- wurtzite GaSb in P63mc, +1% biaxial strain in the (0001) plane: PBEsol volume 29.0 Å³ per atom
- Cu2AuCl3 (copper gold chloride) in P-3m1: PBEsol volume 17.0 Å³ per atom
- layered perovskite Cs3Sb2Br9, +2% strain along [1-100], no Poisson relaxation: PBE mean distance to the nearest neighbour 3.048 Å, longest distance from Cs to its first shell of neighbours 4.190 Å
- ordered Mg0.25Cd0.75Te in Cm: HSE06@PBE theoretical smallest direct gap 1.880 eV